Computed values

Crystal	Space group	System	Functional	Result
OSc2Ti	Cmmm	with the lattice vectors of Sc2ZrO	r2SCAN	electronic density of states near the Fermi level (within about 0.2 eV) 0.848 states/eV per atom; mean carrier speed at the Fermi energy 2.785 10⁵ m/s; Drude plasma energy ħω_p averaged over directions 3.330 eV; direction-averaged resistivity scaling figure of merit (ρ0λ) 14.01 10⁻¹⁶ Ω m²
AgAuCu2	I4/mmm	-	rev-vdW-DF2	electronic density of states near the Fermi level (within about 0.2 eV) 0.292 states/eV per atom; mean carrier speed at the Fermi energy 11.10 10⁵ m/s
AsMoP	Cmc21	-	HSE06	electronic density of states near the Fermi level (within about 0.2 eV) 0.109 states/eV per atom; Voigt–Reuss–Hill shear modulus 133.6 GPa; isotropic Young's modulus in the Voigt–Reuss–Hill (VRH) scheme 321.6 GPa; polycrystalline Poisson's ratio ν (Hill average) 0.203; polycrystalline longitudinal elastic wave velocity vl 7.047 km/s; S-wave velocity of the polycrystalline material 4.300 km/s
AlIr2SrTa	I-4m2	-	v2-sregTM	electronic density of states near the Fermi level (within about 0.2 eV) 0.715 states/eV per atom